DFT results

Q: What does r2SCAN+rVV10 with HSE06 band edges give for Pm-3m VRh3(110) on F-43m BN(110) (remark: this method failed a lab check: a barrier's change between two metals on one substrate)?
A: The ΦBn is 3.50 eV and the ΦBp is 2.29 eV.

Q: What does r2SCAN with HSE06 band edges give for NbH2 deposited on Si(111) (remark: this method failed its lab check)?
A: The ΦBn is 0.31 eV and the ΦBp is 0.81 eV.

Q: What does r2SCAN+rVV10 with HSE06 band edges give for W(110) deposited on orthorhombic perovskite-type SrHfO3(001)?
A: The ΦBn is 1.63 eV.

Task: estimate the r2SCAN+rVV10 with HSE06 band edges result for the Fm-3m Co(110)/F-43m GaSb(110) interface (remark: this method failed a lab check: a barrier's change between two metals on one substrate).
Answer: ΦBn 0.52 eV and ΦBp 0.09 eV

Experimentally, Co on Ge has a Schottky barrier for electrons of 0.5 eV (300 K, n-type).
Q: What does r2SCAN with HSE06 band edges give for Co deposited on Ge(110)?
A: The ΦBn is 0.63 eV and the ΦBp is 0.03 eV.

Q: What does r2SCAN+rVV10 with HSE06 band edges give for the Pm-3m Fe4N(110)/F-43m CdTe(110) interface (remark: this method failed a lab check: a barrier's change between two metals on one substrate)?
A: The ΦBn is 0.16 eV and the ΦBp is 1.13 eV.

Task: estimate the r2SCAN with HSE06 band edges result for TaB2 on c-BN(001) (remark: this method failed its lab check).
Answer: ΦBn 2.86 eV and ΦBp 2.92 eV

Q: What does r2SCAN with HSE06 band edges give for BeCu deposited on AlN(10-10) (remark: this method failed its lab check)?
A: The ΦBn is 2.69 eV and the ΦBp is 2.92 eV.